Relaxed structures from a DFT study of interstitial H near the interface of amorphous La2O3 on amorphous SiO2

They can include metastable forms and reference structures, such as a clean host or a free molecule. Learned potentials proposed many of the starting structures, and made any amorphous part.

A periodic cell (HLa36O124Si35, charge -2, net moment 1 μB), relaxed in r2SCAN:
196
Lattice="11 0 0 0 11 0 0 0 26.0342" pbc="T T T"
Si 1.297 3.877 0.054
O 5.514 8.142 0.079
La 4.818 10.432 0.082
O 0.833 8.175 0.316
La 1.264 0.839 0.477
O 7.332 10.835 0.539
O 9.898 0.387 0.815
La 8.685 2.93 0.839
O 0.075 3.161 0.835
O 2.681 3.363 0.815
La 10.135 6.471 1.028
O 2.92 10.384 1.093
H 7.695 6.923 1.319
La 2.704 7 1.373
O 6.098 3.263 1.529
O 8.887 4.795 2.313
La 7.247 8.941 2.407
O 5.32 10.526 2.438
O 0.86 6.111 2.631
O 9.594 8.42 2.727
La 6.508 5.347 2.752
O 1.261 0.91 2.892
O 8.543 1.938 2.893
O 4.103 5.715 2.876
La 2.714 3.814 3.33
La 10.039 10.965 3.314
La 6.31 1.475 3.449
O 2.682 8.249 3.394
La 3.057 10.561 3.494
O 6.397 7.494 4.011
O 4.049 2.19 4.1
La 0.22 7.553 4.294
La 9.562 3.83 4.355
O 7.894 10.25 4.425
O 6.977 4.071 4.583
O 1.014 3.59 4.891
La 4.042 7.139 4.937
O 0.452 9.877 4.918
O 10.116 1.567 5.071
O 3.597 4.912 5.572
O 10.079 5.729 5.688
La 1.248 1.438 5.808
O 6.326 1.414 5.783
La 7.477 8.525 6.018
O 3.058 10.638 5.972
O 1.869 7.329 6.136
La 5.358 3.491 6.176
La 8.462 0.959 6.507
La 1.468 5.074 6.754
O 5.287 8.139 6.839
La 1.268 9.383 7.108
O 8.781 3.142 7.5
O 9.296 8.073 7.459
O 10.631 0.22 7.743
O 1.535 2.751 7.725
O 7.396 10.223 7.669
La 4.857 10.508 7.654
La 8.893 5.719 7.83
O 6.309 4.98 8.049
O 5.026 2.017 8.289
O 10.955 5.222 8.608
O 2.782 10.004 8.649
O 2.931 5.334 8.853
La 4.854 6.754 8.996
La 10.568 2.766 9.14
La 7.044 2.975 9.208
La 9.342 9.755 9.151
La 3.181 2.887 9.394
O 5.146 9.072 9.758
O 8.84 1.362 9.976
O 8.637 4.446 10.11
La 1.191 6.021 10.453
O 0.288 8.748 10.487
O 1.145 3.642 10.743
La 2.783 9.764 10.863
O 2.635 1.195 10.967
O 6.027 6.501 11.132
O 3.142 7.255 11.121
O 8.52 9.921 11.438
O 6.519 2.448 11.534
O 4.143 3.808 11.548
La 6.423 8.816 11.579
La 8.059 5.405 12.024
La 8.516 1.175 12.188
Si 5.39 3.195 12.41
O 4.894 10.521 12.383
La 2.003 2.575 12.59
La 10.271 8.759 12.586
O 10.69 6.262 12.65
La 4.263 6.107 12.761
O 10.989 1.455 12.988
O 1.553 9.666 13.104
O 8.852 3.417 13.229
O 6.003 4.449 13.214
O 1.955 5.042 13.239
O 4.639 2.071 13.377
O 8.196 7.612 13.375
Si 4.77 0.459 13.658
Si 0.581 5.63 13.845
O 5.678 7.746 13.87
O 9.51 10.679 14.047
Si 10.596 0.792 14.426
O 3.376 0.177 14.455
Si 2.063 10.209 14.513
O 6.128 0.323 14.588
Si 7.122 7.754 14.578
Si 9.455 3.514 14.705
O 10.75 4.519 14.713
O 0.96 6.845 14.925
O 0.909 0.161 15.197
O 9.946 2.06 15.28
O 3.539 6.383 15.436
O 2.5 8.928 15.436
O 7.354 9.124 15.44
O 8.283 4.09 15.7
O 7.384 6.58 15.687
Si 2.229 7.379 15.758
Si 6.699 10.514 15.875
O 5.638 4.737 16.202
Si 7.237 5.133 16.352
Si 4.235 5.418 16.595
O 7.784 0.399 16.698
O 3.098 4.312 16.949
O 5.425 10.257 16.854
O 2.079 7.303 17.378
O 0.965 2.869 17.73
O 4.484 6.394 17.868
Si 8.258 1.166 18.027
O 7.603 5.182 17.955
O 9.87 1.325 18.124
O 7.558 2.618 18.157
Si 2.359 3.553 18.172
Si 3.335 7.414 18.412
Si 5.161 9.892 18.395
O 3.902 8.905 18.505
O 3.39 2.411 18.654
Si 10.742 2.541 18.748
O 9.766 3.834 18.886
Si 8.143 3.959 18.867
O 6.505 9.194 19.014
O 4.796 0.239 19.217
O 7.805 0.403 19.371
O 1.917 4.572 19.363
Si 3.739 1.307 19.781
O 2.888 6.936 19.862
Si 7.544 9.959 20.005
O 2.398 0.529 20.245
O 0.345 2.162 20.214
O 8.987 9.254 20.23
O 7.647 4.063 20.4
Si 2.481 5.532 20.538
O 4.395 2.132 21.012
Si 1.08 0.995 21.086
O 3.793 4.773 21.081
O 0.219 8.18 21.177
O 0.02 10.79 21.191
Si 10.188 9.415 21.332
O 6.737 10.145 21.381
O 1.451 5.945 21.725
Si 4.39 3.506 21.868
Si 7.459 3.792 21.981
Si 1.246 7.497 22.236
O 2.727 8.191 22.191
O 5.875 3.874 22.322
O 7.973 2.313 22.441
O 1.633 1.539 22.504
O 8.19 4.93 22.834
O 9.465 9.394 22.762
Si 6.22 10.093 22.884
O 4.662 9.713 23.062
O 3.518 3.291 23.21
Si 3.746 8.409 23.415
O 6.323 0.549 23.57
O 4.733 7.175 23.702
O 0.72 7.754 23.733
O 7.082 9.009 23.707
Si 2.437 2.172 23.779
Si 7.522 1.634 23.865
Si 8.658 8.676 23.947
O 8.883 7.103 24.001
Si 8.202 5.649 24.297
O 8.762 0.816 24.532
O 1.341 3.002 24.64
O 0.83 10.329 24.72
O 3.314 1.283 24.795
O 6.674 5.903 24.803
O 2.919 8.694 24.785
O 6.968 2.712 24.89
Si 1.219 8.817 24.939
Si 5.378 6.822 25.19
O 9.045 4.917 25.413
O 9.088 9.281 25.378
La 4.852 3.508 25.738
O 4.41 5.772 25.938
Si 8.774 10.819 25.864
O 1.226 5.451 25.952

A periodic cell (HLa36O124Si35, charge -1), relaxed in r2SCAN:
196
Lattice="11 0 0 0 11 0 0 0 26.0342" pbc="T T T"
Si 1.234 3.959 0.05
La 4.798 10.456 0.08
O 5.554 8.126 0.165
O 0.872 8.255 0.315
La 1.227 0.886 0.455
O 7.289 10.796 0.612
O 9.87 0.399 0.837
La 8.649 3.117 0.761
O 10.98 3.273 0.811
H 6.702 4.511 0.791
O 2.567 3.479 0.882
La 10.201 6.572 0.935
O 2.917 10.439 1.105
La 2.712 7.012 1.361
O 5.141 3.112 2.194
O 8.775 5.051 2.289
La 7.164 8.98 2.505
O 5.289 10.492 2.522
O 0.77 6.163 2.581
O 9.507 8.439 2.658
O 1.157 0.909 2.848
O 8.378 2.061 2.801
La 6.387 5.226 2.94
O 4.074 5.866 2.91
La 9.977 0.06 3.266
La 2.904 3.811 3.332
O 2.539 8.264 3.38
La 2.989 10.547 3.478
La 6.234 1.466 3.564
O 6.405 7.473 4.064
La 9.655 3.977 4.204
La 0.23 7.618 4.252
O 7.876 10.285 4.403
O 3.539 1.98 4.58
O 6.924 3.901 4.694
O 1.027 3.737 4.818
O 10.095 1.719 4.971
La 4.013 7.322 5
O 0.495 9.978 4.975
La 1.305 1.589 5.611
O 3.707 5.018 5.59
O 9.924 5.845 5.627
O 6.177 1.295 5.897
O 3.399 9.961 5.882
La 7.535 8.428 6.089
O 1.788 7.39 6.192
La 5.303 3.482 6.348
La 8.448 1.013 6.415
La 1.561 5.096 6.782
O 5.455 8.003 6.928
La 1.478 9.542 7.06
O 1.6 2.727 7.619
O 8.755 3.05 7.617
O 7.501 10.258 7.62
La 5.016 10.54 7.573
O 10.597 0.302 7.745
La 8.875 5.569 7.823
O 8.964 7.885 7.882
O 6.352 4.904 8.081
O 5.139 1.997 8.393
O 10.992 5.086 8.598
O 2.854 10.776 8.628
O 2.959 5.363 8.781
La 10.627 2.622 9.041
La 4.907 6.661 8.993
La 9.403 9.839 9.14
La 3.112 2.314 9.395
La 7.072 2.953 9.352
O 5.031 9.069 9.728
O 8.91 1.334 10.08
O 8.584 4.581 10.188
La 1.342 5.777 10.425
O 0.351 8.843 10.455
O 1.218 3.435 10.704
La 2.789 9.734 10.795
O 6.173 6.548 11.114
O 3.22 7.169 11.097
O 2.649 1.015 11.234
O 8.538 9.77 11.378
O 4.167 3.679 11.461
O 6.535 2.294 11.62
La 6.372 8.835 11.578
La 8.075 5.352 12.171
La 8.544 1.086 12.256
Si 5.374 3.104 12.393
O 4.881 10.478 12.401
O 10.674 6.243 12.632
La 10.368 8.748 12.581
La 2.007 2.552 12.679
La 4.307 6.074 12.752
O 0.01 1.389 13.018
O 1.967 5.052 13.124
O 1.628 9.599 13.092
O 5.992 4.389 13.156
O 8.856 3.32 13.256
O 8.235 7.638 13.336
O 4.612 2.037 13.414
Si 4.776 0.422 13.677
Si 0.601 5.602 13.796
O 5.721 7.713 13.843
O 9.557 10.596 14.057
O 3.416 0.114 14.51
Si 10.635 0.718 14.454
Si 2.114 10.137 14.516
O 6.166 0.292 14.563
O 10.83 4.418 14.625
Si 7.168 7.752 14.555
Si 9.508 3.443 14.713
O 0.99 6.774 14.909
O 0.945 0.071 15.203
O 9.989 1.993 15.303
O 3.573 6.314 15.403
O 2.538 8.847 15.423
O 7.366 9.105 15.443
O 7.46 6.548 15.622
O 8.37 4.09 15.698
Si 2.263 7.303 15.75
Si 6.741 10.515 15.875
O 5.707 4.726 16.175
Si 7.304 5.125 16.344
O 7.857 0.407 16.646
Si 4.295 5.385 16.585
O 3.169 4.276 16.95
O 5.486 10.3 16.88
O 2.123 7.231 17.368
O 1.012 2.868 17.727
O 4.544 6.389 17.834
O 7.651 5.194 17.945
Si 8.304 1.179 17.988
O 9.914 1.332 18.138
O 7.611 2.636 18.098
Si 2.398 3.563 18.186
Si 3.386 7.395 18.393
O 3.921 8.901 18.443
Si 5.173 9.905 18.407
O 3.423 2.442 18.72
Si 10.786 2.557 18.75
O 9.808 3.85 18.867
Si 8.185 3.959 18.854
O 6.497 9.198 19.062
O 4.792 0.238 19.241
O 7.795 0.422 19.309
O 1.928 4.625 19.326
Si 3.765 1.322 19.833
O 2.972 6.938 19.86
Si 7.546 10.007 20.006
O 0.39 2.216 20.224
O 8.989 9.313 20.246
O 2.419 0.552 20.291
O 7.682 4.012 20.387
Si 2.48 5.556 20.532
Si 1.105 1.05 21.113
O 4.427 2.129 21.075
O 3.731 4.743 21.123
O 0.194 8.245 21.201
O 0.029 10.86 21.195
Si 10.186 9.497 21.345
O 6.766 10.275 21.384
O 1.43 6.003 21.69
Si 4.395 3.517 21.917
Si 7.457 3.829 21.977
Si 1.235 7.544 22.228
O 2.715 8.236 22.17
O 5.88 3.955 22.298
O 1.65 1.602 22.532
O 7.935 2.377 22.547
O 8.198 4.999 22.779
O 9.464 9.543 22.777
Si 6.204 10.164 22.864
O 4.645 9.777 22.985
O 3.576 3.297 23.291
Si 3.741 8.483 23.378
O 6.259 0.594 23.609
O 4.739 7.277 23.704
O 0.744 7.8 23.741
O 7.067 9.08 23.691
Si 2.451 2.215 23.822
Si 7.445 1.672 23.939
O 8.935 7.201 23.873
Si 8.65 8.766 23.915
Si 8.231 5.768 24.21
O 8.686 0.854 24.605
O 1.337 3.056 24.664
O 6.742 6.103 24.744
O 0.805 10.385 24.713
O 2.938 8.8 24.762
O 3.263 1.294 24.864
Si 1.236 8.885 24.924
O 6.865 2.686 25.021
Si 5.383 6.872 25.175
O 9.087 5.05 25.332
O 9.046 9.302 25.389
O 1.177 5.534 25.913
O 4.376 5.815 25.86
Si 8.721 10.833 25.915
La 4.814 3.555 25.988

A periodic cell (HLa36O124Si35, net moment 1 μB), relaxed in r2SCAN:
196
Lattice="11 0 0 0 11 0 0 0 26.0342" pbc="T T T"
La 4.903 10.459 0.038
Si 1.371 3.871 0.052
O 4.654 5.817 0.094
O 5.825 8.171 0.117
O 0.936 8.17 0.326
La 1.347 0.834 0.462
O 7.426 10.833 0.56
La 8.708 2.971 0.738
O 9.988 0.405 0.79
O 2.743 3.316 0.803
O 0.123 3.285 0.905
La 10.32 6.417 0.877
O 3.01 10.395 1.085
La 2.802 7.03 1.407
O 6.088 3.26 1.494
O 8.744 4.97 2.141
La 7.26 9.006 2.419
O 5.389 10.597 2.405
O 9.506 8.29 2.545
O 0.865 6.074 2.573
La 6.409 5.307 2.728
H 5.127 7.789 2.683
O 8.598 2.035 2.812
O 1.308 0.91 2.935
O 4.037 5.659 2.957
La 10.043 0.039 3.273
La 2.667 3.769 3.297
La 6.343 1.547 3.411
O 2.61 8.266 3.425
La 3.15 10.591 3.473
O 4.041 2.18 4.084
O 6.41 7.463 4.052
La 9.603 3.909 4.181
La 0.181 7.57 4.203
O 7.896 10.272 4.33
O 6.923 4.03 4.497
O 0.962 3.633 4.863
O 0.262 9.838 4.937
O 10.081 1.65 5.015
La 3.963 7.12 4.982
O 3.548 4.907 5.633
O 9.981 5.776 5.616
O 6.291 1.405 5.754
La 1.203 1.476 5.782
O 2.98 10.658 5.955
O 1.786 7.335 6.106
La 7.405 8.545 6.071
La 5.309 3.467 6.17
La 8.442 0.994 6.458
La 1.403 5.09 6.757
O 5.237 8.169 6.837
La 1.278 9.413 7.071
O 8.709 3.089 7.566
O 7.356 10.289 7.638
O 10.57 0.182 7.728
O 1.474 2.757 7.719
La 4.832 10.554 7.668
La 8.782 5.596 7.762
O 8.866 7.922 7.783
O 6.251 4.944 8.042
O 4.986 2.011 8.284
O 10.888 5.215 8.604
O 2.766 9.987 8.656
O 2.882 5.381 8.851
La 4.819 6.777 9.02
La 10.539 2.777 9.18
La 9.289 9.813 9.165
La 6.987 2.949 9.257
La 3.139 2.928 9.383
O 5.153 9.122 9.771
O 8.832 1.34 10.038
O 8.549 4.514 10.122
La 1.158 6.062 10.434
O 0.128 8.576 10.498
O 1.118 3.659 10.734
O 2.611 1.219 10.94
La 2.827 9.813 10.876
O 6.12 6.564 11.086
O 3.182 7.278 11.104
O 8.484 9.81 11.415
O 4.143 3.813 11.525
O 6.501 2.416 11.572
La 6.349 8.846 11.656
La 8.022 5.341 12.114
La 8.482 1.128 12.238
Si 5.361 3.185 12.416
O 4.833 10.549 12.405
La 1.967 2.588 12.588
O 10.642 6.249 12.637
La 10.279 8.745 12.643
La 4.233 6.105 12.766
O 10.983 1.431 12.993
O 1.556 9.687 13.073
O 8.834 3.357 13.232
O 5.983 4.452 13.197
O 1.94 5.071 13.18
O 8.172 7.593 13.339
O 4.594 2.09 13.394
Si 4.738 0.48 13.694
Si 0.562 5.624 13.819
O 5.666 7.71 13.872
O 9.492 10.667 14.031
Si 10.589 0.769 14.433
O 3.348 0.192 14.486
Si 2.056 10.195 14.507
O 6.117 0.328 14.582
Si 7.12 7.736 14.572
Si 9.457 3.482 14.706
O 10.764 4.473 14.66
O 0.939 6.834 14.901
O 0.879 0.105 15.202
O 9.944 2.034 15.285
O 3.52 6.351 15.403
O 2.508 8.893 15.38
O 7.351 9.128 15.388
O 8.292 4.093 15.677
O 7.411 6.572 15.673
Si 2.22 7.355 15.738
Si 6.711 10.514 15.868
O 5.647 4.743 16.167
Si 7.244 5.127 16.348
Si 4.238 5.407 16.576
O 7.821 0.386 16.665
O 3.115 4.293 16.931
O 5.456 10.25 16.861
O 2.083 7.305 17.355
O 0.979 2.878 17.716
O 4.485 6.396 17.835
O 7.603 5.157 17.944
Si 8.295 1.142 18.005
O 9.904 1.322 18.102
O 7.575 2.586 18.138
Si 2.386 3.533 18.16
Si 3.341 7.417 18.391
Si 5.192 9.878 18.404
O 3.92 8.902 18.49
O 3.418 2.386 18.627
Si 10.762 2.542 18.739
O 9.765 3.82 18.894
Si 8.142 3.93 18.856
O 6.533 9.162 19.016
O 4.84 0.226 19.231
O 7.864 0.353 19.338
O 1.966 4.548 19.362
Si 3.777 1.302 19.77
O 2.887 6.937 19.839
Si 7.599 9.917 19.987
O 2.439 0.528 20.247
O 0.383 2.173 20.2
O 9.039 9.204 20.233
O 7.608 4.031 20.378
Si 2.517 5.527 20.523
O 4.419 2.148 21.001
Si 1.112 1 21.062
O 3.849 4.801 21.073
O 0.051 10.795 21.137
O 0.334 8.196 21.19
Si 10.264 9.403 21.304
O 6.801 10.135 21.369
O 1.492 5.921 21.724
Si 4.404 3.517 21.859
Si 7.456 3.789 21.962
Si 1.337 7.473 22.243
O 2.861 8.083 22.239
O 8.001 2.326 22.444
O 5.884 3.857 22.371
O 1.642 1.527 22.501
O 8.188 4.968 22.77
O 9.577 9.406 22.755
Si 6.311 10.046 22.873
O 4.764 9.641 23.104
O 3.502 3.313 23.192
Si 3.869 8.327 23.46
O 6.399 0.496 23.586
O 0.823 7.75 23.748
O 7.193 8.957 23.669
Si 2.457 2.16 23.759
O 4.872 7.115 23.81
Si 7.566 1.62 23.852
Si 8.772 8.672 23.922
O 9.031 7.098 23.996
Si 8.343 5.639 24.234
O 8.822 0.842 24.54
O 1.355 2.947 24.674
O 0.969 10.319 24.735
O 3.372 1.29 24.768
O 3.043 8.638 24.834
O 6.986 2.684 24.886
O 6.887 5.914 24.932
Si 1.339 8.802 24.944
O 9.243 4.851 25.268
Si 5.58 6.835 25.277
O 9.172 9.288 25.359
La 4.88 3.526 25.668
O 1.405 5.447 25.906
Si 8.855 10.821 25.853

A periodic cell (HLa36O124Si35, net moment 1 μB), relaxed in r2SCAN:
196
Lattice="11 0 0 0 11 0 0 0 26.0342" pbc="T T T"
Si 1.372 3.953 0.04
O 4.502 5.766 0.112
La 4.872 10.525 0.096
O 0.83 8.272 0.272
O 5.72 8.07 0.355
La 1.391 0.885 0.481
O 7.46 10.842 0.646
O 10.018 0.449 0.799
La 8.761 2.987 0.781
O 2.735 3.404 0.796
O 0.151 3.352 0.927
La 10.323 6.449 0.877
O 2.954 10.261 1.133
La 2.726 7.347 1.31
O 6.305 3.481 1.552
H 4.362 5.535 1.757
O 8.926 4.958 2.273
O 0.975 6.238 2.54
La 7.227 9.009 2.47
O 5.384 10.511 2.525
O 9.49 8.226 2.559
O 4.162 5.662 2.716
O 1.349 1.024 2.939
O 8.61 2.013 2.872
La 6.72 5.399 2.854
La 6.291 1.611 3.24
La 10.075 0.03 3.274
La 2.612 3.745 3.261
O 2.8 8.306 3.411
La 3.155 10.638 3.512
O 4.049 2.251 4.088
O 6.386 7.509 4.075
La 0.164 7.545 4.215
La 9.623 3.831 4.303
O 8.019 10.191 4.429
O 7.044 4.129 4.614
O 0.98 3.627 4.884
O 0.411 9.837 4.851
O 10.138 1.58 5.042
La 4.047 7.171 4.978
O 3.588 4.943 5.443
O 6.337 1.462 5.603
O 10.04 5.795 5.638
La 1.244 1.45 5.814
O 3.023 10.673 6.013
La 5.306 3.447 6.115
O 1.84 7.332 6.076
La 7.443 8.52 6.086
La 8.4 0.975 6.397
La 1.468 5.104 6.741
O 5.248 8.157 6.868
La 1.296 9.38 7.058
O 8.766 3.096 7.523
O 7.368 10.295 7.639
O 10.641 0.193 7.722
O 1.553 2.77 7.707
La 4.84 10.499 7.722
La 8.828 5.609 7.768
O 8.958 7.945 7.786
O 6.27 4.943 8.05
O 5.038 2.002 8.234
O 10.939 5.213 8.58
O 2.784 9.824 8.664
O 2.926 5.373 8.814
La 4.846 6.776 9.038
La 10.588 2.755 9.129
La 7.031 2.963 9.219
La 9.33 9.847 9.163
La 3.201 2.929 9.37
O 5.188 9.118 9.79
O 8.887 1.346 10.024
O 8.581 4.531 10.108
La 1.181 6.04 10.431
O 0.175 8.611 10.528
O 1.154 3.65 10.705
O 2.627 1.196 10.888
La 2.795 9.774 10.891
O 6.143 6.57 11.109
O 3.194 7.246 11.116
O 8.503 9.821 11.411
O 6.517 2.413 11.538
O 4.159 3.81 11.518
La 6.367 8.857 11.681
La 8.042 5.348 12.109
La 8.516 1.147 12.222
Si 5.383 3.174 12.397
O 4.809 10.519 12.429
La 1.993 2.57 12.557
O 10.654 6.244 12.62
La 10.288 8.751 12.655
La 4.253 6.092 12.787
O 0.008 1.448 13.012
O 1.553 9.698 13.092
O 8.834 3.364 13.243
O 6.003 4.437 13.185
O 1.938 5.047 13.183
O 4.611 2.076 13.368
O 8.183 7.601 13.358
Si 4.73 0.471 13.704
Si 0.565 5.621 13.814
O 5.675 7.705 13.887
O 9.493 10.69 14.024
Si 10.593 0.784 14.447
O 3.331 0.219 14.496
Si 2.051 10.206 14.527
O 6.097 0.32 14.603
Si 7.127 7.741 14.591
Si 9.452 3.494 14.72
O 10.745 4.501 14.674
O 0.948 6.848 14.877
O 0.868 0.102 15.226
O 9.948 2.048 15.297
O 3.515 6.35 15.407
O 2.515 8.901 15.391
O 7.349 9.136 15.407
O 8.28 4.091 15.694
O 7.417 6.576 15.69
Si 2.219 7.36 15.737
Si 6.695 10.515 15.893
O 5.639 4.752 16.169
Si 7.236 5.131 16.362
Si 4.228 5.407 16.586
O 7.793 0.406 16.686
O 3.108 4.292 16.944
O 5.445 10.243 16.89
O 2.068 7.298 17.352
O 0.958 2.885 17.713
O 4.472 6.4 17.843
Si 8.259 1.157 18.033
O 7.581 5.17 17.96
O 9.87 1.333 18.118
O 7.547 2.604 18.178
Si 2.365 3.534 18.168
Si 3.32 7.414 18.397
Si 5.162 9.879 18.432
O 3.89 8.902 18.498
O 3.383 2.376 18.637
Si 10.738 2.556 18.735
O 9.754 3.843 18.876
Si 8.131 3.952 18.878
O 6.494 9.167 19.067
O 4.795 0.222 19.258
O 7.816 0.366 19.361
O 1.947 4.549 19.371
Si 3.729 1.3 19.792
O 2.869 6.933 19.845
Si 7.568 9.932 20.023
O 0.348 2.192 20.198
O 9.016 9.228 20.239
O 2.387 0.53 20.269
O 7.639 4.072 20.412
Si 2.487 5.529 20.537
O 4.368 2.149 21.018
Si 1.064 1.028 21.081
O 3.806 4.801 21.112
O 0.334 8.251 21.167
O 10.989 10.838 21.194
Si 10.229 9.425 21.322
O 6.799 10.142 21.423
O 1.447 5.949 21.718
Si 4.38 3.514 21.884
Si 7.451 3.804 21.99
Si 1.318 7.507 22.226
O 2.86 8.071 22.259
O 5.872 3.841 22.354
O 1.599 1.594 22.498
O 8.017 2.345 22.461
O 8.129 4.987 22.84
O 9.515 9.373 22.76
Si 6.276 10.1 22.92
O 4.727 9.683 23.122
O 3.513 3.307 23.236
Si 3.839 8.368 23.496
O 6.363 0.567 23.602
O 0.759 7.822 23.709
Si 2.419 2.19 23.771
O 7.142 9.041 23.779
Si 7.579 1.643 23.873
O 4.849 7.192 23.927
Si 8.721 8.697 23.968
O 8.934 7.118 24.063
Si 8.259 5.654 24.308
O 8.806 0.818 24.553
O 1.333 3.007 24.679
O 0.908 10.418 24.698
O 3.285 1.27 24.773
O 2.952 8.697 24.824
O 7.063 2.728 24.914
Si 1.252 8.897 24.886
O 6.812 5.913 25.028
O 9.183 4.892 25.343
Si 5.492 6.804 25.398
O 9.18 9.305 25.393
La 4.924 3.379 25.757
O 1.356 5.53 25.881
Si 8.868 10.837 25.892

A periodic cell (HLa36O124Si35, charge -1), relaxed in r2SCAN:
196
Lattice="11 0 0 0 11 0 0 0 26.0342" pbc="T T T"
La 4.88 10.464 0.027
O 4.478 5.808 0.076
O 5.793 8.094 0.256
O 0.876 8.23 0.287
La 1.33 0.855 0.448
Si 1.428 3.935 0.538
O 7.369 10.886 0.51
O 9.921 0.494 0.752
La 8.63 3.03 0.756
La 10.145 6.611 0.764
O 2.876 3.14 0.908
O 3.016 10.378 1.044
O 0.097 3.219 1.188
O 6.053 3.312 1.449
La 2.558 6.896 1.48
H 1.789 4.703 2.04
O 8.678 5.095 2.04
O 5.364 10.648 2.414
La 7.221 9.13 2.486
O 0.325 6.295 2.623
La 6.404 5.497 2.668
O 9.488 8.692 2.689
O 1.279 0.762 2.856
O 8.587 2.15 2.868
O 4.119 6.016 2.983
La 10.058 0.139 3.239
La 3.367 3.803 3.375
O 2.392 8.253 3.441
La 3.156 10.519 3.417
La 6.383 1.648 3.501
La 10.351 4.08 3.694
O 6.455 7.592 4.054
O 5.894 3.975 4.168
La 0.141 7.746 4.326
O 3.777 1.778 4.444
O 7.849 10.48 4.375
O 1.469 3.727 4.694
O 10.374 1.926 4.92
La 3.991 7.383 5.053
O 0.308 10.07 5.133
La 1.518 1.558 5.544
O 10.188 5.638 5.517
O 6.627 1.815 5.789
O 3.729 5.194 5.75
O 3.362 10.028 5.923
La 7.507 8.585 6.061
La 8.699 1.083 6.309
O 1.765 7.435 6.264
La 5.285 3.571 6.384
La 1.582 5.103 6.741
O 5.452 8.07 6.969
La 1.428 9.571 7.126
O 1.701 2.714 7.575
O 7.511 10.381 7.588
O 8.896 3.054 7.657
La 8.979 5.543 7.699
O 9.034 7.919 7.682
La 4.974 10.473 7.714
O 10.63 0.327 7.854
O 6.446 4.929 7.99
O 5.141 1.952 8.356
O 0.03 5.101 8.594
O 2.843 10.741 8.69
O 3.027 5.273 8.836
La 10.715 2.572 9.037
La 4.93 6.639 8.976
La 9.354 9.86 9.123
La 7.156 2.901 9.259
La 3.166 2.401 9.414
O 5.039 9.08 9.728
O 8.943 1.342 10.099
O 8.547 4.613 10.133
La 1.353 5.775 10.417
O 0.309 8.87 10.456
O 1.23 3.455 10.72
La 2.754 9.753 10.831
O 6.152 6.554 11.098
O 3.212 7.194 11.102
O 2.663 1.052 11.232
O 8.493 9.771 11.363
O 4.149 3.708 11.488
O 6.529 2.329 11.553
La 6.346 8.827 11.612
La 8.069 5.347 12.117
La 8.526 1.099 12.251
Si 5.384 3.118 12.374
O 4.854 10.476 12.415
O 10.642 6.245 12.61
La 10.33 8.754 12.57
La 2.005 2.555 12.691
La 4.286 6.062 12.744
O 0.004 1.388 13.024
O 6.004 4.397 13.145
O 1.934 5.057 13.128
O 1.585 9.62 13.093
O 8.841 3.323 13.243
O 8.193 7.652 13.342
O 4.639 2.043 13.401
Si 4.753 0.43 13.684
Si 0.562 5.612 13.783
O 5.68 7.704 13.852
O 9.525 10.605 14.05
O 3.369 0.155 14.496
Si 10.611 0.72 14.455
Si 2.084 10.15 14.515
O 6.125 0.279 14.589
O 10.782 4.446 14.632
Si 7.128 7.742 14.565
Si 9.477 3.446 14.707
O 0.952 6.804 14.879
O 0.908 0.06 15.22
O 9.968 2 15.298
O 3.518 6.284 15.397
O 2.544 8.848 15.392
O 7.304 9.087 15.476
O 7.419 6.527 15.616
O 8.32 4.061 15.695
Si 2.232 7.309 15.722
Si 6.701 10.508 15.902
O 5.652 4.705 16.154
Si 7.25 5.101 16.324
Si 4.239 5.352 16.577
O 7.833 0.394 16.659
O 5.455 10.34 16.93
O 3.13 4.225 16.954
O 2.076 7.246 17.338
O 0.921 2.896 17.743
O 4.479 6.353 17.83
O 7.581 5.169 17.927
Si 8.257 1.158 18.012
O 7.533 2.601 18.14
O 9.862 1.337 18.154
Si 2.349 3.511 18.185
Si 3.336 7.386 18.368
O 3.904 8.876 18.432
Si 5.149 9.89 18.444
O 3.321 2.329 18.691
Si 10.713 2.565 18.783
O 9.707 3.837 18.937
Si 8.085 3.949 18.867
O 6.483 9.161 19.06
O 4.725 0.179 19.334
O 7.776 0.369 19.328
O 1.938 4.565 19.352
O 2.882 6.942 19.826
Si 3.676 1.277 19.868
Si 7.571 9.932 19.996
O 0.332 2.215 20.244
O 9.032 9.256 20.213
O 2.342 0.536 20.399
O 7.507 4.07 20.373
Si 2.476 5.545 20.518
O 4.322 2.155 21.07
O 3.793 4.814 21.09
Si 1.016 1.072 21.188
O 0.334 8.284 21.178
Si 10.216 9.443 21.335
O 10.935 10.88 21.266
O 6.819 10.136 21.399
O 1.417 5.958 21.68
Si 4.303 3.533 21.916
Si 7.366 3.817 21.962
Si 1.305 7.504 22.226
O 2.848 8.054 22.227
O 7.96 2.366 22.41
O 5.8 3.846 22.402
O 1.497 1.674 22.606
O 8.064 5.02 22.767
O 9.479 9.327 22.752
Si 6.253 10.106 22.878
O 4.709 9.672 23.042
O 3.381 3.409 23.24
Si 3.842 8.354 23.45
O 6.312 0.579 23.535
O 0.782 7.771 23.726
Si 7.534 1.642 23.818
O 7.106 9.063 23.765
Si 2.351 2.262 23.885
O 4.872 7.184 23.852
Si 8.673 8.694 23.969
O 8.862 7.113 24.085
Si 8.215 5.622 24.264
O 8.769 0.792 24.449
O 3.361 1.311 24.729
O 0.922 10.354 24.675
O 3.002 8.683 24.799
O 7.003 2.709 24.867
O 1.349 2.967 24.947
Si 1.305 8.847 24.912
O 6.761 5.841 24.997
O 9.175 4.847 25.246
Si 5.477 6.818 25.349
O 9.143 9.304 25.39
La 4.853 3.511 25.629
Si 8.808 10.862 25.83
O 1.233 5.434 25.999
